Simulation summary

| Compound | Space group | Theory | Bulk modulus [GPa] |
|---|---|---|---|
| triclinic Ca2Y2HfSi3O13 | P-1 | r2SCAN+rVV10 | 143 |
| Be2C | Fm-3m | r2SCAN | 207 |
| orthorhombic CrMoO4 | Cmmm | r2SCAN+U | 240 |
| cubic CaY2O4 | Fd-3m | r2SCAN | 120 |